formula  symmetry  case  functional  remark  result
rhombohedral Ba3Sc4O9  R-3  -  r²SCAN  -  minimum optical phonon frequency ω_min at the Γ point (imaginary modes negative) 60.87 cm-1
monoclinic YSc2In2N5  Cm  -  r²SCAN  -  minimum optical phonon frequency ω_min at the Γ point (imaginary modes negative) 119.7 cm-1; average electronic part of the relative permittivity 8.380; zero-frequency electronic refractive index (directional average) 2.895
tetragonal Mg2ScAl  P4/mmm  -  rVV10  -  minimum optical phonon frequency ω_min at the Γ point (imaginary modes negative) 190.1 cm-1
wurtzite CdO  P63mc  +2% uniaxial strain along [1-100], other dimensions held  GGA-PBEsol  -  minimum optical phonon frequency ω_min at the Γ point (imaginary modes negative) 57.51 cm-1
tetragonal MgCoGe  P4/nmm  (001) plane strained biaxially by +0.75%  PET-OMAD-S (machine-learned potential)  -  minimum optical phonon frequency ω_min at the Γ point (imaginary modes negative) 138.7 cm-1
hexagonal PbAl2O4  P6322  -  r²SCAN  -  minimum optical phonon frequency ω_min at the Γ point (imaginary modes negative) -134.0 cm-1
Ca2OSe  I-42d  -  GGA-PBEsol  -  minimum optical phonon frequency ω_min at the Γ point (imaginary modes negative) 77.79 cm-1
AgAuCl4  C2/c  +2% biaxial strain in the (001) plane, other dimensions held  rVV10  -  minimum optical phonon frequency ω_min at the Γ point (imaginary modes negative) 25.85 cm-1
cubic CrIn4  Im-3m  -  GGA-PBEsol  -  minimum optical phonon frequency ω_min at the Γ point (imaginary modes negative) 35.29 cm-1
Ga5P2As2Sb  R3m  +1% biaxial strain in the (10-10) plane, other dimensions held  PET-OMAD-S (machine-learned potential)  -  minimum optical phonon frequency ω_min at the Γ point (imaginary modes negative) 38.16 cm-1
tetragonal MoSe2  P42/mnm  -  GGA-PBEsol  -  minimum optical phonon frequency ω_min at the Γ point (imaginary modes negative) -46.76 cm-1
Ru2PtAl3  Cmmm  -  GGA-PBEsol  -  minimum optical phonon frequency ω_min at the Γ point (imaginary modes negative) 111.4 cm-1; EPC constant λ 0.106; electron mean free path at room temperature 37.70 nm
orthorhombic NiAl  Pmmn  -  GGA-PBEsol  -  minimum optical phonon frequency ω_min at the Γ point (imaginary modes negative) 105.9 cm-1
trigonal CdBe7S5Se3  P3m1  (0001) plane strained biaxially by +1%  GGA-PBEsol  -  minimum optical phonon frequency ω_min at the Γ point (imaginary modes negative) 38.25 cm-1; average electronic part of the relative permittivity 5.828; zero-frequency electronic refractive index (directional average) 2.414; extraordinary minus ordinary refractive index 0.046
AlNiCu  P4mm  -  SevenNet-0 (machine-learned potential)  -  minimum optical phonon frequency ω_min at the Γ point (imaginary modes negative) 93.87 cm-1
tetragonal MgCu  P4/mmm  keeping the MgNi lattice  r²SCAN  -  minimum optical phonon frequency ω_min at the Γ point (imaginary modes negative) 282.6 cm-1
monoclinic SrLaO4  Cm  -  GGA-PBEsol  -  minimum optical phonon frequency ω_min at the Γ point (imaginary modes negative) 99.89 cm-1
trigonal HfPbSe3Te  P3m1  (0001) plane strained biaxially by +0.8%  rVV10  -  minimum optical phonon frequency ω_min at the Γ point (imaginary modes negative) 16.36 cm-1
BaNi2Pb2O7  I4/mmm  on the lattice of BaNi2Sn2O7  SevenNet-0 (machine-learned potential)  -  minimum optical phonon frequency ω_min at the Γ point (imaginary modes negative) 68.52 cm-1
tetragonal MgCoO2  P4/mmm  -  rigid-ion Morse (force field)  not the ground state  minimum optical phonon frequency ω_min at the Γ point (imaginary modes negative) 199.8 cm-1
Mg2SeTe  R-3m  at 4 GPa  r²SCAN  -  minimum optical phonon frequency ω_min at the Γ point (imaginary modes negative) 94.72 cm-1
rhombohedral MgBi2Te4  R-3m  -  rVV10  -  minimum optical phonon frequency ω_min at the Γ point (imaginary modes negative) 28.61 cm-1
cubic CdThF6  Fm-3m  keeping the CaThF6 lattice  HISS  -  minimum optical phonon frequency ω_min at the Γ point (imaginary modes negative) 56.47 cm-1
orthorhombic HfW2C2  Immm  keeping the TiW2C2 lattice  GGA-PBEsol  -  minimum optical phonon frequency ω_min at the Γ point (imaginary modes negative) 157.9 cm-1